DFT results

AgFe4F14 in C2/c; r2SCAN+U; theoretical least direct gap 1.43 eV
Ca3Co3Fe2O12 in Ia-3d; r2SCAN+U; theoretical least direct gap 0.94 eV
Cu2FeF6 in P-1, #2; r2SCAN+U; theoretical least direct gap 0.19 eV
YZrIrO6 in P21/c, #14; DFT (r2SCAN); theoretical least direct gap 0.58 eV
LaCo2AlO5 in P3c1; r2SCAN+U; theoretical least direct gap 2.36 eV
Na2Se2O7 in P-1, #2; r2SCAN0; theoretical least direct gap 6.74 eV; density 3.46 g/cm³; energy above competing phases -10 meV/atom
CaSiO3 in R-3, #148; hybrid DFT (HSE06); theoretical least direct gap 8.01 eV
FeInO3 in Pnma; hybrid DFT (HSE06); theoretical least direct gap 3.44 eV; theoretical band gap with spin-orbit coupling 2.98 eV